Simulation summary

hybrid DFT (HSE06) gives F on O's site in amorphous In-Ga-Zn oxide (In:Ga:Zn = 4:2:3) (at an O site originally bonded to Zn at 1.94 Å, In at 2.12 Å, In at 2.24 Å, In at 2.28 Å) (remark: a learned potential made the glass; not checked against measurements; one site in one model) a Fermi level, counted upwards from the conduction band minimum, at which the ion takes two electrons and parts into a neutral O vacancy and a distant ion (charge +1) of 0.50 eV.
harmonic transition-state theory on rev-vdW-DF2 predicts that the reaction SiH2I2* → SiHI2* + H* on Ni/Si-terminated NiSi(111) precovered with 8.6 CO per nm² (1.16 nm² cell) (remark: this method missed its lab check on clean surfaces' barriers; the surface itself rearranges; the layer rearranges into a higher form than its reference, and a lower one may exist; the barrier may be too low, as DFT didn't follow the whole path) has a log10 of the backward rate constant in s⁻¹ (300 °C, per site at unit coverages) of 0.3 and a log10 of the reaction probability per collision from the gas (300 °C, if the layer doesn't block it) of -17.1.
HSE06 on r2SCAN geometries gives MgZnO₂ in space group Pmc2₁ doped to 2.6×10²¹ cm⁻³ with Ce on the Mg sublattice (12.5% of sites) (periodically doped ordered alloy, neutral impurities, r2SCAN cell parameters from before doping, excluding SOC) (remark: not checked against measurements; one dopant per cell can't show mixed charge states) a number of free electrons per dopant of 1.
ωB97M-V/C-PCM//B3LYP-D4 gives the aqueous cleavage of the Si-N bond of SiF3-N(SiH3)2 (a cluster model of silicon nitride) by acid hydrolysis with H3O⁺ (1 further explicit water, etchant at 1 mol/L, an alternative to the lowest path found, associative path) (remark: this method missed its lab check; with so few waters the barrier may be far off; ωB97M-V's Si-N barriers are far below those from measured etch rates) a Gibbs energy barrier at 25 °C (largest rise from the reactants or any minimum reached first) of 79.8 kJ/mol.
TASK on r2SCAN geometries gives GaSb:Sn (F-43m, N_Sn = 5.5×10²⁰ cm⁻³, 3.12% of Ga sites) (periodic impurity array (q = 0), undoped r2SCAN+rVV10 latt. params., w/o SOC) (remark: not checked against measurements) a shift of the valence band edge on doping (aligned at the host's cores) of -0.035 eV, a spectral weight kept by the valence band edge of 100 %, a share of the valence band edge on Sn of 0.8 %, a shift of the conduction band edge on doping (aligned at the host's cores) of -0.050 eV, a spectral weight kept by the conduction band edge of 99 % and a share of the conduction band edge on Sn of 6.0 %.
RPBE//rev-vdW-DF2 gives the reaction Pt(CH3)2(cod)(g) + 45/4 O2(g) → Pt(s) + 10 CO2(g) + 13/2 H2(g) + 5/2 H2O(g) (cod: 1,5-cyclooctadiene) (remark: this method missed its lab check, putting depositions too far uphill) an electronic reaction energy of -44.18 eV, a reaction free energy with each gas at 1 bar (200 °C) of -48.91 eV, a reaction free energy with each gas at 1 bar (300 °C) of -49.71 eV and a reaction free energy with each gas at 1 bar (400 °C) of -50.53 eV.
binary-encounter-Bethe (BEB) theory on Hartree-Fock orbitals with an ωB97M-V threshold predicts that gaseous CHBr2 (name: dibromomethyl radical) (remark: this method missed its lab check) has a peak total electron-impact ionization cross section of 10.0 Å².
ωB97M-V//ωB97X-D3(BJ) (ωB97X-V for some structures) predicts that the gas-phase addition WOF4 + SiH3N(CH3)2 → W(N(CH3)2)(SiH3O)F4 (remark: not checked against measurements) has a reaction enthalpy at 298 K of -75.8 kJ/mol, a Gibbs energy of reaction at 100 °C and 1 bar of -20.2 kJ/mol, a Gibbs energy of reaction at 200 °C and 1 bar of -3.8 kJ/mol, a Gibbs energy of reaction at 300 °C and 1 bar of 12.7 kJ/mol and a Gibbs energy of reaction at 400 °C and 1 bar of 29.2 kJ/mol.